{"formula": "monoclinic Au2Ag3", "sg": "C2/m", "xc": "WC", "density of states within about 0.4 eV of the Fermi level [states/eV per atom]": 0.268}
{"formula": "trigonal TaNbW2Se8", "sg": "P3m1", "case": "neutral W monovacancy (site 1 of 2), calculated in a cell of 36 atoms", "xc": "rev-vdW-DF2", "density of states within about 0.4 eV of the Fermi level [states/eV per atom]": 0.612}
{"formula": "Ca3Cu4Ga4", "sg": "I-43m", "case": "Pt substituting for Cu, 1 in 16", "xc": "r²SCAN-L", "density of states within about 0.4 eV of the Fermi level [states/eV per atom]": 0.456}
{"formula": "NiVO4", "sg": "Imma", "case": "W substituting for V, 1 in 6", "xc": "DFT (PBEsol)", "remark": "doubtful: the moment doesn't fit the electron count, so bands are partly filled on this k-mesh", "density of states within about 0.4 eV of the Fermi level [states/eV per atom]": 0.463, "spin polarisation near the Fermi level [%]": 14.35, "net spin moment of the cell [μB]": 3.947, "largest spin moment on one atom [μB]": 0.771}
{"formula": "ZrTi2Fe3", "sg": "P4/mmm", "xc": "HISS", "density of states within about 0.4 eV of the Fermi level [states/eV per atom]": 0.130}
{"formula": "Ba4LaSn3O12", "sg": "Im-3m", "case": "neutral O vacancy (next to 1 Sn), 40-atom cell", "xc": "DFT (PBEsol)", "density of states within about 0.4 eV of the Fermi level [states/eV per atom]": 0.000}
{"formula": "orthorhombic Rh8ScSn15", "sg": "Imm2", "xc": "r2SCAN meta-GGA", "density of states within about 0.4 eV of the Fermi level [states/eV per atom]": 0.367}
{"formula": "tetragonal YNb2Al4", "sg": "I4/mmm", "xc": "r²SCAN+SOC", "density of states within about 0.4 eV of the Fermi level [states/eV per atom]": 0.552}
{"formula": "ZrWMo2S8", "sg": "P-6m2", "case": "neutral S vacancy (site 2 of 4), 36-atom cell", "xc": "DFT-LDA", "density of states within about 0.4 eV of the Fermi level [states/eV per atom]": 0.182}
{"formula": "Mo3W3Ir4Ni2", "sg": "Imm2", "xc": "BEEF-vdW", "density of states within about 0.4 eV of the Fermi level [states/eV per atom]": 0.804}
{"formula": "CsTlTcFCl5", "sg": "Imm2", "xc": "mBEEF", "remark": "doubtful: the average over energy may be far from the value at the Fermi level itself, and can even change the other way", "density of states within about 0.4 eV of the Fermi level [states/eV per atom]": 0.880}
{"formula": "orthorhombic Au3InSb2", "sg": "Cmcm", "xc": "optB88-vdW", "density of states within about 0.4 eV of the Fermi level [states/eV per atom]": 0.369}
{"formula": "MAX-phase Nb2GaC", "case": "Mg incorporated on the Ga sublattice, 1/8 substitution", "xc": "N12", "density of states within about 0.4 eV of the Fermi level [states/eV per atom]": 0.407}
{"formula": "rhombohedral TaNb3S8", "sg": "R3m", "xc": "r²SCAN+rVV10", "remark": "doubtful: the cells may differ in a second way, such as a distortion that only some of them made, so their differences needn't come from the stated change", "density of states within about 0.4 eV of the Fermi level [states/eV per atom]": 0.605}
{"formula": "tetragonal MgYAu2", "sg": "P4/mmm", "case": "neutral Y monovacancy, calculated in a cell of 32 atoms", "xc": "HSE12", "density of states within about 0.4 eV of the Fermi level [states/eV per atom]": 0.354}
{"formula": "trigonal Zr6TiBi2", "sg": "P31m", "xc": "SCAN+rVV10", "density of states within about 0.4 eV of the Fermi level [states/eV per atom]": 0.772}